First-principles data

| formula | symmetry | theory | density [g/cm³] | energy above competing phases [meV/atom] | cohesive energy [eV/atom] |
|---|---|---|---|---|---|
| Sr4Al6WO16 | I-4, #82 | r2SCAN | 3.71 | 13 | 6.25 |
| NaLi11Ag6BiSb5 | P-4m2 | r2SCAN | 5.80 | 20 | 2.59 |